alpha-ZnP$_2$, (103) face, terminated by P over Zn, from the bulk band edges / HSE / ionization potential (IP): 5.9 eV
Cu$_2$MgSiSe$_4$ in I-42m, no. 121, (105) face, terminated by Se over Cu, Si, Se and Se, from the bulk band edges / HSE / ionization potential (IP): 5.7 eV
Li$_2$ZnSiO$_4$ in Pmn2$_1$, no. 31, (110) face, terminated by Zn over O, from the bulk band edges / r²SCAN / ionization potential (IP): 6.3 eV
GdBi$_2$O$_4$I in P4/mmm, no. 123, (001) face, terminated by half a layer of I over Bi, from the bulk band edges / r²SCAN / ionization potential (IP): 6.8 eV
SrCaCrF$_7$ in Pnma, no. 62, (100) face, terminated by F over CaF$_4$, from the bulk band edges / r2SCAN+U / ionization potential (IP): 6.9 eV
LaAgOS in P4/nmm, (001) surface, ending in half a plane of Ag over S, from the bulk band edges / HSE / ionization potential (IP): 5.7 eV
Cd$_2$SnSiP$_4$ in I-4, no. 82, (110) face, terminated by P over CdSn, from the bulk band edges / HSE / ionization potential (IP): 5.7 eV
hexagonal perovskite Ba$_5$Nb$_4$O$_{15}$, (01-11) face, terminated by BaO$_2$ over O, from the bulk band edges / HSE / ionization potential (IP): 6.7 eV